Q: What does DFT-PBEsol give for MnNi6Zn (No. 123)?
A: The magnetic moment is 0.64 μB per atom.

Q: What does DFT-PBEsol give for W3OsS4 (P-1)?
A: The frequency of the lowest Γ-point optical mode (negative values denote imaginary frequencies) is 84.60 cm-1.

Task: estimate the DFT-HSE06 result for La2GaO2 (No. 139).
Answer: computed band gap 0.00 eV

Task: estimate the BEEF-vdW result for C4H5AsO4S (No. 2).
Answer: hole effective mass (harmonic mean over directions) 2.181 m_e

Task: estimate the DFT-PBEsol result for RaMnTeO6 (No. 149) (pressurized to 2 GPa).
Answer: electron band mass 0.86 m_e

Q: What does DFT-r2SCAN give for double perovskite Ca2LaTaO6?
A: The volume is 14.0 Å^3/atom.

Q: What does DFT-PBEsol give for MnFe2Si (No. 123) (spin spiral with a rotation angle of 120°)?
A: The average distance from each atom to its closest neighbor is 2.393 Å.

Task: estimate the DFT-HSE06 result for MgCuSTe (No. 123).
Answer: electronic density of states near the Fermi level (within about 0.2 eV) 0.297 states/eV per atom and Fermi velocity averaged over the Fermi surface 6.072 10⁵ m/s

Task: estimate the DFT-HSE06 result for Ta4Os2NiPdSn4 (No. 82) (+1.5% biaxial strain parallel to (001)).
Answer: computed band gap 0.78 eV

Task: estimate the r2SCAN+D4 result for SeO2 (P42/mbc).
Answer: strong optical absorption onset E_onset at 10 μm⁻¹ 4.395 eV, R(589 nm) 13.25 %, index of refraction at 589 nm 2.145, imaginary part of the refractive index at 589 nm 0.000, index of refraction at 193 nm 1.896 and imaginary part of the refractive index at 193 nm 1.274
In experiments on it, the refractive index is 1.76 (at 589 nm).

Task: estimate the DFT-HSE06 result for Ba2TaGeO6 (No. 123) (cell parameters taken from Ba2TaSnO6).
Answer: B0 84 GPa

Q: What does MS-B86bl give for Ba2PtPdPb4 (No. 38) (remark: doubtful: it includes the strain energy of another functional's geometry)?
A: The formation energy from the elements is -0.58 eV/atom.

Q: What does DFT-PBEsol give for AgAlSiS4 (No. 5)?
A: The computed smallest direct gap is 2.081 eV.

Q: What does BLYP give for Ru2Cu3PtAl6 (No. 123)?
A: The electronic density of states near the Fermi level (within about 0.4 eV) is 0.282 states/eV per atom.

Q: What does PET-OMat-S (machine-learned potential) give for LuNiC2 (No. 129)?
A: The shear modulus (VRH average) is 83.78 GPa, the Hill-averaged Young's modulus is 216.6 GPa, the elastic constant C11 is 259.6 GPa, the elastic constant C12 is 119.9 GPa, the elastic constant C13 is 114.9 GPa and the elastic constant C33 is 361.9 GPa.

Q: What does mTASK give for Cs3YF6 (No. 225)?
A: The computed smallest direct gap is 10.65 eV.